| formula | space group | theory | magnitude of CQ(As) [MHz] | highest NQR transition frequency for As [MHz] | selenium electric field gradient (Vzz) [×10²¹ V/m²] | ηQ(Se) |
|---|---|---|---|---|---|---|
| NiAsSe | Pca21 | r2SCAN | 138 | 69.2 | 12.2 | 0.21 |